First-principles data

α-GeTe (R3m, no. 160); optB86b-vdW; elastic tensor component C33 43.8 GPa; elastic tensor component C44 34.0 GPa; elastic tensor component C66 38.5 GPa
rock-salt LiCl; LAK; elastic tensor component C33 57.8 GPa; elastic tensor component C44 27.8 GPa; elastic tensor component C66 27.8 GPa [observed: C44 = 24.95 GPa (single crystal, 295 K)]